First-principles data

## clean GaN(0001)-2×2 with Ga adatoms, strained by +3.0% in its plane, neutral Al atom on Ga's site, 1.11 nm² cell
HSE06-D3(BJ)//r2SCAN+rVV10 results
remark: r2SCAN+rVV10 missed its lab check
segregation energy from the fifth atomic layer to an adatom's place (negative if favourable): 2.07 eV
segregation energy from the fifth atomic layer to the top atomic layer (a site that bears an adatom) (negative if favourable): 0.60 eV
segregation energy from the fifth atomic layer to the top atomic layer (a threefold site) (negative if favourable): 0.35 eV
third-atomic-layer segregation energy referenced to the fifth atomic layer (negative if exothermic): -0.10 eV

## nickel monoaluminide (NiAl) (No. 221), vacancy-mediated Ti diffusion, on Al's site, paired with a vacancy of Al
PBEsol on r2SCAN geometries results
remark: not checked against measurements
binding energy of the solute–vacancy pair (positive values mean binding): 0.14 eV

## CH<sub>3</sub>CHC(ads) → CH<sub>2</sub>CHC(ads) + H(ads) on hexagonal MoSi<sub>2</sub>(10-11) (Si termination)
harmonic transition-state theory on rev-vdW-DF2 results
remark: this method missed its lab check on barriers; the surface itself rearranges
log10 of the rate constant of the forward reaction in s⁻¹ at 200 °C: -1.5
log10 of the rate constant of the forward reaction in s⁻¹ at 300 °C: 1.0
log10 of the rate constant of the forward reaction in s⁻¹ at 400 °C: 2.8
log10(k<sub>rev</sub>/s⁻¹) at 300 °C, per site at unit coverages: 1.8

## F/Si(110) at a coverage of one F on every top-layer Si atom, etch step (*Si)(*SiF)2SiF + HF(g) → (*Si)(*SiF)SiF2 + *SiHF (HF breaking the Si-Si chain bond), 1.25 nm² cell
r2SCAN+rVV10 results
length of the new silicon–fluorine bond in the reaction product: 1.61 Å
length of the new silicon–hydrogen bond in the reaction product: 1.51 Å

## gas-phase dissociative ionization e⁻ + GaMe2(acac) → GaMe2 + acac⁺ (rearranged) + 2 e⁻, acac: acetylacetonato
r2SCAN-D4//ωB97X-D3(BJ) results
remark: not checked against measurements
0 K thermochemical threshold energy: 13.03 eV

## aqueous [Ru(C6H5O)(H2O)5]²⁺, octahedral, doublet, ligand bound by 1 phenolic O; ligand, in any protonation state: phenolate
B3LYP-D4/C-PCM with 12 explicit outer waters results
mean bond length from Ru to the ligand's phenolic O: 1.984 Å
average ruthenium–water bond length: 2.073 Å
total number of HBs donated to the outer solvating waters: 9
number of H-bonds accepted from outer-shell waters: 2

## hydroxylated h-La<sub>2</sub>O<sub>3</sub>(0001) with 10.0 OH nm⁻², Cl atom (in Cl3Hf; bonded to Hf) of the adsorbed product of the step O-H* + HfCl4 → O-HfCl3* + HCl, coverage 0.83 per nm²
r2SCAN ΔSCF on r2SCAN+rVV10 geometries results
remark: its lab check passed, but had no case like this; one of several forms of this termination; the surface is metastable, as it has a lower form; the product may have lower forms; a little less sure, as it converged slowly
Cl 2p3/2 core-level binding energy (CLBE, from the surface's pre-adsorption vacuum level, aligned to one measured peak): 201.98 eV

## near-interfacial V_O in Si<sub>0.75</sub>Ge<sub>0.25</sub>(001)/SiO<sub>2</sub>/HfO<sub>2</sub> (Si<sub>0.75</sub>Ge<sub>0.25</sub> pseudomorphic to Si), 0.3 Å into the Si0.75Ge0.25 from interface 1, the upper (001) face of Si0.75Ge0.25 against SiO2, total charge 0, reaction: Si-Si + HF → Si-F + H-Si
HISS + transition-state theory with a kT/h prefactor results
remark: one path at one site in one model; not checked against measurements
decadic logarithm of the forward rate constant in 1/s, corrected for zero-point energy, at 125 °C: -3.0
decadic logarithm of the forward rate constant in 1/s, corrected for zero-point energy, at 400 °C: 3.7
log10(k<sub>rev</sub>/s⁻¹) with zero-point energy correction at 125 °C: -10.3
log10(k<sub>rev</sub>/s⁻¹) with zero-point energy correction at 400 °C: -0.6

## one Ru atom on free-standing monolayer 1H-WSe2 with O in place of one Se of the upper face
HSE06+rVV10 on r2SCAN+rVV10 geometries results
remark: the same calculation in r2SCAN+rVV10 missed its lab check; a lower state that displaces an atom of the sheet isn't counted
binding energy at the most stable site, relative to the free atom (positive = bound): 2.18 eV
ΔE at the most stable site, relative to an adatom on the defect-free sheet: -0.23 eV

## O vacancy near the amorphous HfO<sub>2</sub>/amorphous In<sub>2</sub>O<sub>3</sub> interface, 6.5 Å into the amorphous In2O3 from interface 1
HSE06 results
remark: one site in one model; shallow levels aren't counted; a lower structure may be missing
stable charge state across the a-In<sub>2</sub>O<sub>3</sub> band gap: 2 e

## formation of Al(CH<sub>3</sub>)<sub>2</sub> and HCl from AlH(CH<sub>3</sub>)<sub>2</sub> and a free Cl atom via gas-phase abstraction
PW6B95-D3(BJ)//ωB97X-D3(BJ) results
reaction enthalpy ΔH<sub>r</sub> (298 K): -78.6 kJ/mol

## amorphous In-Ga-Zn oxide (In:Ga:Zn = 4:2:3), O atom (bonded to 3 In and 1 Zn; 3.15 Å from the defect) at interstitial H (charge -1; as H on metal; nearest metals In at 1.8 Å, In at 2.0 Å, Ga at 2.1 Å, In at 2.6 Å and In at 3.5 Å)
HSE06 on r2SCAN geometries results
remark: such values missed their lab check; a learned potential made the glass; usually not the lowest form at this charge
oxygen-17 quadrupolar coupling C_Q: 2.36 MHz

## thermal ALD of IrSi on its own Si-terminated (011) facet (lattice parameters c > a > b) with Ir(acac)(CO)<sub>2</sub> in the first half-cycle and SiH<sub>3</sub>CH<sub>3</sub> in the second, doses: 10 Pa for 2 s then 100 Pa for 10 s, with 5 s purges, acac: acetylacetonate
a mean-field microkinetic model on r2SCAN+rVV10//rev-vdW-DF2 (worse than guessing on published processes) results
remark: this model missed its lab check; growth from the precursor alone may be false; the precursor already loosens a ligand as it lands; the model has no sink for the precursor's carbon, so any that stays limits growth; saturation is unsure, as dense layers rebuild the surface; no growth of IrSi, with solid C favoured; that may be false, as this functional puts deposition too far uphill
net Ir growth per cycle at 200 °C: 0.00 atoms/nm²
net Si growth per cycle at 200 °C: 0.00 atoms/nm²

## B20 PtAl (P213)
LAK results
remark: not checked against measurements
ρ₀λ product (constant mean free path approximation): 39.8 ×10⁻¹⁶ Ω m²

## cubic yttrium sesquioxide, P in an interstitial position (P<sub>i</sub>)
HSE06 results
remark: a lower state may be missing; this method missed its lab check
max. stable charge state q: 5 e
lowest stable charge state: -3 e

## Ti-for-Ta substitution in amorphous Ta<sub>2</sub>N, mean over sites
RPBE on r2SCAN geometries results
remark: not checked against measurements; a learned potential made the glass
substitutional energy with respect to bulk titanium and bulk tantalum: -0.90 eV

## amorphous AlOF, reaction Al* + 3 F* + SiCl4(g) → Al vacancy + AlF2Cl(g) + SiFCl3(g) at a top Al atom (originally bonded to 4 F and 2 O), in a rebuilt form of the surface, 1.39 nm² cell
HSE06-D3(BJ)//r2SCAN+rVV10 results
remark: r2SCAN+rVV10 missed its lab check on which materials etch; one site of one small amorphous model
total reaction energy per atom removed: 5.00 eV

## molybdenum (Mo), vacancy-Pt pair (Va<sub>Mo</sub>–Pt<sub>Mo</sub>), in the lowest form on its migration path
RPBE results
remark: a rival form or path lies close; the same calculation in PBEsol missed its lab check
trace of the relaxation volume tensor: -6.5 Å3

## electron-induced heterolytic dissociation RuH(CO)<sub>3</sub> → RuH(CO)<sub>2</sub>⁻ + CO⁺ in the gas phase
CCSD(T)//ωB97X-D3(BJ) results
remark: not checked against measurements
0 K thermochemical threshold energy: 13.58 eV

## second intermediate in the aqueous cleavage of the Si-O bond of Si(OSi(OH)3)F2-OSi(OH)3 (a cluster model of SiO2) by F⁻, 3 further explicit waters, etchant at 1 mol/L, associative path; at this point: adduct
B3LYP-D4/C-PCM results
length of the Si–O bond to the leaving group: 1.713 Å

## gaseous BH(NMe3), name: hydrido(trimethylamine)boron
ωB97X-D3(BJ) results
remark: a ground state's spin is unsure
ZPE: 3.629 eV

## gas-phase reaction MoCpEt(CO)3 → MoCpH(CO)3 + C2H4
PBE0-D3(BJ) results
remark: not checked against measurements
enthalpy of activation, ΔH‡, at T = 298 K for one step: 195.4 kJ/mol
ΔS‡ (298 K, 1 bar), one step: 8 J/(mol K)

## reaction cyclo[CH(SiH<sub>2</sub>)CHCHCHCH]* → (Cp)* + SiH<sub>2</sub>* on Ni/Si-terminated NiSi(111)
harmonic transition-state theory on rev-vdW-DF2 results
remark: this method missed its lab check on barriers; further bonds break past the saddle
log10 of the rate constant of the forward reaction in s⁻¹ at 200 °C: 9.0
log10 of the rate constant of the forward reaction in s⁻¹ at 300 °C: 9.8
log10 of the rate constant of the forward reaction in s⁻¹ at 400 °C: 10.3
log10(k<sub>rev</sub>/s⁻¹) at 300 °C, per site at unit coverages: 6.4

## amorphous InGaZnO<sub>4</sub>, Zn atom (bonded to 4 O at 1.93 to 2.03 Å) (the lower in coupling of 2 such), defect-free, quenched sample 8
LAK on r2SCAN geometries results
remark: such values missed their lab check; a learned potential made the glass
⁶⁷Zn quadrupolar coupling constant C_Q: -14.4 MHz